DFT results

TiN [Fm-3m], A step (close-packed, with a square microfacet) on the Ti-ended (111) surface, unreconstructed, one layer high, from the vicinal (112) surface with terraces 6.9 Å wide, second lowest-energy edge termination in PBEsol at midway chemical potentials, whose least coordinated atom is Ti with 3 neighbours, with 0.33 more N atoms per period than the crystal and its terraces would have
functional: LDA on rescaled PBEsol geometries
remark: such dipoles came out smaller than the few measured ones
step dipole moment per repeat unit (positive when it reduces the work function): 0.409 D

Ir [#225], step along [1-10] on the (110) surface, no reconstruction, monolayer-high, from the (5 5 -1) vicinal surface with 9.6 Å wide terraces
functional: LDA on rescaled PBEsol geometries
remark: rough, as it depends on the slab's thickness; such dipoles came out smaller than the few measured ones
step dipole moment per repeat unit (positive when it reduces the work function): -0.039 D

Pt [#225], B step (close-packed, with a triangular microfacet) on the (111) surface, no reconstruction, monolayer-high, from the (331) vicinal surface with 5.6 Å wide terraces
functional: LDA on rescaled PBEsol geometries
remark: such dipoles came out smaller than the few measured ones
step dipole moment per repeat unit (positive when it reduces the work function): 0.128 D

Ni [#225], open step along [11-2] on the (111) surface, no reconstruction, monolayer-high, from the (132) vicinal surface with 4.9 Å wide terraces
functional: LDA on rescaled PBEsol geometries
remark: such dipoles came out smaller than the few measured ones
step dipole moment per repeat unit (positive when it reduces the work function): 0.286 D

Co [#194], step along [-12-10] on the (10-10) surface, monolayer-high step on the unreconstructed (20-21) vicinal surface, 7.9 Å wide terraces with closely spaced top two planes, PBEsol minimum-energy edge termination with 8-fold coordinated Co as its least coordinated atom
functional: r2SCAN+rVV10 on rescaled PBEsol geometries
remark: such dipoles came out smaller than the few measured ones
step dipole moment per repeat unit (positive when it reduces the work function): -0.006 D